First-principles data

crystal	space group	theory	remark	formation energy from the elements [eV/atom]
Zn2BiBr	R3m	PBEsol+D3(BJ)	doubtful: it includes the strain energy of another functional's geometry	0.0
HfTiN	Pmn21	rSCAN	doubtful: it includes the strain energy of another functional's geometry	-1.4
Ba2NbRuO6	Fm-3m	PBE	-	-2.5
PtTa4C4Sn	P3m1	AM05	doubtful: it includes the strain energy of another functional's geometry	0.2